| Compound | Symmetry | Functional | Formation enthalpy [eV per atom] |
|---|---|---|---|
| RbSr2PuO5 | Immm | r2SCAN | -2.9 |
| CdVCl4 | C2/m | r2SCAN+U+rVV10 | -1.5 |
| Ba2Cu5Zn12 | R-3m | r2SCAN | -0.1 |
| Rb4NpPu3O8 | R-3m | r2SCAN | -2.7 |